The reaction O-H* + MoO2Cl2 → O-MoO2Cl* + HCl at a full inhibitor layer of trimethoxy(propyl)silane (bound by Si(nPr)(OMe)3 + H* → SiC5H13O2* + CH4O; 2.0 per nm²), less one molecule per cell, on amorphous WO₃, OH coverage 4.1 nm⁻² (native WOx model) (1.46 nm² supercell, gas pressure 10 Pa) was studied in transition-state theory on HSE06-D3(BJ)//r2SCAN+rVV10 (remark: not checked against measurements; from a constrained structure, not a true saddle; one patch of a glass that a learned potential made; the separated products may be too high; with estimated vibrations), where its log10 of the net rate per site in s⁻¹, ignoring competing reactions (250 °C) equals 3.8, its log10 of the net rate per site in s⁻¹, ignoring competing reactions (400 °C) equals 2.9 and its log10 of the net rate per site in s⁻¹, ignoring competing reactions (550 °C) equals 2.3.

Within transition-state theory on optB88-vdW//r2SCAN+rVV10, the reaction Ru(EtCp)* + H2 → RuH(EtCp)* + H* (with that H on an atom that held the fragment) on TiN(111), with a full layer of O in the places of the next N, and H on one O in three, carrying the product of O-H* + Ru(EtCp)(NC4H4) → O-Ru(EtCp)* + pyrrole (0.93 nm² supercell, gas pressure 10 Pa) (remark: not checked against measurements; the precursor's own reaction is doubtful; the product can fall back, so it assumes a further step that takes 1 s) is found to have a log10 of the net rate per site in s⁻¹, ignoring competing reactions (150 °C) of -17.0, a log10 of the net rate per site in s⁻¹, ignoring competing reactions (250 °C) of -15.8, a log10 of the net rate per site in s⁻¹, ignoring competing reactions (350 °C) of -15.0 and a log10 of the net rate per site in s⁻¹, ignoring competing reactions (450 °C) of -14.4.

The reaction O-H* + RuCp2 → O-Ru(C5H5)* + CpH (RuCp2 = bis(cyclopentadienyl)ruthenium) on Si(100)-(2×1) surface with one OH and one H per dimer and all OH groups aligned on one side of the row (1.18 nm² supercell, gas pressure 10 Pa) was studied in transition-state theory on r2SCAN+rVV10 (remark: this method missed its lab check on sticking probabilities; an upper limit; with estimated vibrations), where its log10 of the net rate per site in s⁻¹, ignoring competing reactions (150 °C) equals -16.9, its log10 of the net rate per site in s⁻¹, ignoring competing reactions (250 °C) equals -13.0, its log10 of the net rate per site in s⁻¹, ignoring competing reactions (350 °C) equals -10.8 and its log10 of the net rate per site in s⁻¹, ignoring competing reactions (450 °C) equals -9.2.

The reaction Mo(CO)6 → Mo(CO)5* + CO at a full inhibitor layer of trimethoxy(phenyl)silane (bound by SiPh(OMe)3 + H* → SiC8H11O2* + CH4O; 1.8 per nm²), less one molecule per cell, on amorphous Al₂O₃ surface with an OH density of 7.2 nm⁻² (1.11 nm² supercell, gas pressure 10 Pa) was studied in transition-state theory on r2SCAN+rVV10 (remark: not checked against measurements; one patch of a glass that a learned potential made; the slab has a lower form; with estimated vibrations), where its log10 of the net rate per site in s⁻¹, ignoring competing reactions (150 °C) equals -5.4, its log10 of the net rate per site in s⁻¹, ignoring competing reactions (250 °C) equals -4.4 and its log10 of the net rate per site in s⁻¹, ignoring competing reactions (350 °C) equals -3.8.